Calculated properties

LiInS2 (lithium thioindate) in P-4m2, no. 115 by PBEsol => average electron effective mass 0.22 m_0
Ti2Mo2C3N in Cmmm, no. 65 by PBEsol => V/N 9.9 Å^3/atom
Ni3Ga2Al in P4/mmm by HSE06 => V/N 11.9 Å^3/atom
Zr4AsP3Te2Se2 in P1, no. 1 by PBEsol => V/N 20.1 Å^3/atom
BeCd3Se2Te2 in Cmm2 by PET-OMat-S (machine-learned potential) => V/N 29.3 Å^3/atom
Rb2ZrClI3Br2 in Cm, no. 8 by mBEEF => V/N 40.9 Å^3/atom
SiGeC3 in Cm, no. 8 by GFN1-xTB (tight binding) => harmonic mean of the directional hole effective masses 0.459 m_0, largest normal-mode wavenumber at the simulation cell's Brillouin-zone center 876.9 cm-1
Ni5GeSn in P4/mmm by PBEsol => electrical resistivity at 300 K 22.2 micro-ohm cm